When Re2Ag (#69) is calculated with PET-OMAD-S (machine-learned potential) (remark: without LO-TO splitting), the maximum zone-center phonon frequency (no LO-TO splitting) is 206 cm^-1.

When GeSi2O6 (#5) (ε_[001] = +2.4%, uniaxial) is calculated with GLLB-SC, the me* is 0.58 mₑ.

We ran SevenNet-l3i5 (machine-learned potential) on Sc4In3N7 (#12) (ε_[010] = +2%, uniaxial) and found that its cell volume per atom is 12.3 Å3/atom.

We ran PW91 on cubic BaTiO3 ((001) plane strained biaxially by +2.4%, remaining dimensions unchanged) (remark: doubtful) and found that its direction-averaged hole mass mh (harmonic mean) is 1.289 mₑ.